Computed values

DFT (r2SCAN) predicts that monoclinic Br1 La3 O4 (Cm, no. 8) has a theoretical direct band gap of 4.14 eV.